Simulation summary

Task: estimate the RPBE//rev-vdW-DF2 result for the H-transfer step from adsorbed CH₂CHC to the Ru(101̄1) surface, CH₂CHC* → CHCHC* + H* (remark: not checked against measurements).
Answer: energy of reaction with all species adsorbed separately -0.31 eV

Task: estimate the HSE06-D3(BJ)//r2SCAN+rVV10 result for the reaction Ru(dmbd)(CO)3 → Ru(dmbd)(CO)2* + CO (Ru(dmbd)(CO)3 = tricarbonyl(2,3-dimethylbutadiene)ruthenium) on hydroxylated monoclinic ZrO2(-111), with 4.5 bridging OH per nm² (1.33 nm² cell) (remark: not checked against measurements).
Answer: ΔE_rxn (separated reactants → adsorbed products) 0.14 eV, overall reaction energy, separated reactants to separated products 0.23 eV and desorption energy E_des of the gas-phase product 0.09 eV